Computed values

DFT-PBEsol run on In₅NP₄ [I-4] finished: second-order elastic constant C33 = 105.4 GPa, second-order elastic constant C44 = 46.47 GPa, Poisson's ratio from the Hill-averaged bulk and shear moduli = 0.304, Vickers hardness (empirical model) = 5.189 GPa, isotropic aggregate VP = 4.871 km/s, transverse wave speed cT in a polycrystalline solid = 2.586 km/s
DFT-HSE06 run on Mg₂HfZn₃ [P4/mmm] finished: second-order elastic constant C33 = 80.76 GPa, second-order elastic constant C44 = 64.67 GPa, Poisson's ratio from the Hill-averaged bulk and shear moduli = 0.251, isotropic aggregate VP = 4.241 km/s, transverse wave speed cT in a polycrystalline solid = 2.444 km/s, Debye temperature from elastic constants = 309.0 K